Simulation summary

Calculations on a surface O atom (bonded to 3 In, and to Si of the adsorbate; 0.2 Å above the adsorbate-free surface's top heavy atom) beside reacted SiH2I2 (split into H2ISi (on O) and I (on In)) on bare (111) slab of bixbyite-phase In₂O₃ (surface concentration Γ = 0.56 nm⁻²) with r2SCAN+rVV10 (remark: other products may be lower) yield a smallest bond length d(O–In) of 2.37 Å, a longest O–In bond of 2.44 Å and an O–Si bond length to the adsorbate of 1.62 Å.